{"formula": "Sc2Ru3Ir", "sg": "P63/mmc", "xc": "r2SCAN", "remark": "metallic, and in good metals electrons carry most of the heat", "Pugh's ratio B/G": 3.18, "longitudinal sound velocity v_L [km/s]": 5.51, "transverse sound velocity [km/s]": 2.59, "mean acoustic wave velocity [km/s]": 2.92, "T_D [K]": 344, "κ_min [W/m-K]": 0.93}
{"formula": "Cs2AgPdF6", "sg": "Fm-3m", "xc": "r2SCAN", "ε_2 at 3 eV excluding the intraband (Drude) term": 1.2, "ε_2 at 5 eV excluding the intraband (Drude) term": 0.60}